DFT results

Ag2 Al2 Se3 Te1 (No. 5), electrons by HSE06 with spin–orbit coupling → 300 K Seebeck coefficient when doped to 1e+18 carriers per cubic centimeter -265 uV/K, 300 K Seebeck coefficient when doped to 1e+19 carriers per cubic centimeter -101 uV/K, 300 K Seebeck coefficient when doped to 1e+20 carriers per cubic centimeter -26 uV/K
cesium tetrathiotungstate (No. 62) by r²SCAN+rVV10 → largest phonon frequency in the Brillouin zone 494 cm^-1, frequency of the highest longitudinal optical (LO) mode at the Γ point 494 cm^-1, average phonon wavenumber 170 cm^-1, Debye temperature θ_D from the average phonon frequency 326 K, widest gap in the phonon density of states 267 cm^-1, vibrational energy at 0 K 31.6 meV per atom